compound	space group	method	result
BiFeO3	R3m	r2SCAN+U	sizes of spin moments (with spin-orbit coupling, Fe) 3.88 μB
monoclinic Ca$_{2}$Pt$_{2}$Cu	C2/c	DFT (r2SCAN)	states at the Fermi level per eV per atom of its element (Ca 3d) 0.20; states at the Fermi level per eV per atom of its element (Pt 5d) 0.16; states at the Fermi level per eV per atom of its element (Cu 3d) 0.11
Zr2CSb	R-3m	DFT (r2SCAN)	colour CIELAB (L*) 77; colour CIELAB (a*) -3; colour CIELAB (b*) 14; colour CIELAB (C*) 14
triclinic Li$_{2}$Sr$_{6}$Cr$_{2}$ON$_{8}$	P$\bar{1}$	DFT (r2SCAN)	mean Bader basin volume (Li) 3.0 Å³; mean Bader basin volume (Sr) 17.6 Å³; mean Bader basin volume (Cr) 7.6 Å³; mean Bader basin volume (O) 18.4 Å³; mean Bader basin volume (N) 17.6 Å³
RbMg2TlBi2	P4mm	DFT (r2SCAN)	r2SCAN gap without the coupling 0.56 eV
hexagonal ZrAuZn	P$\bar{6}$2m	DFT (r2SCAN)	nearest neighbours (Au–Zn) 2.65 Å; nearest neighbours (Zr–Au) 2.86 Å
SrCaAg2Zn2	P-3m1	DFT (r2SCAN)	colour CIELAB (L*) 86; colour CIELAB (a*) 0.00; colour CIELAB (b*) -4; colour CIELAB (C*) 4
monoclinic MgIn$_{8}$Sn$_{2}$	C2/m	DFT (r2SCAN)	calculated band gap with spin-orbit coupling 0.00 eV
orthorhombic PtCuZn	Imm2	DFT (r2SCAN)	width of hyperbolic range 0.00 eV; mean interband ε2 from 800 to 2500 nm 19
orthorhombic SrLaPd$_{10}$	Pmmm	DFT (r2SCAN)	mean Bader basin volume (Sr) 17.9 Å³; mean Bader basin volume (La) 20.9 Å³; mean Bader basin volume (Pd) 18.3 Å³
monoclinic Rb$_{4}$Pb$_{9}$	P2$_{1}$/m	DFT (r2SCAN)	electron mass (along b) 0.70 m_e; electron mass (at 24° from [10−1]) 0.94 m_e; electron mass (at 5° from [101]) 1.3 m_e
tetragonal Cr$_{2}$Pd$_{9}$Au	P4/mmm	DFT (r2SCAN)	nearest neighbours (Cr–Pd) 2.72 Å; nearest neighbours (Pd–Pd) 2.73 Å; nearest neighbours (Pd–Au) 2.77 Å